Calculated properties

## SrBi [Pm-3m], wavelength: 633, thickness: 10
r2SCAN, from the optical spectrum results
plasma energy of the free electrons: 6.15 eV

## SrMg2Al2 [I4/mmm], wavelength: 300, thickness: 10
PBEsol, from the optical spectrum results
plasma energy of the free electrons: 5.87 eV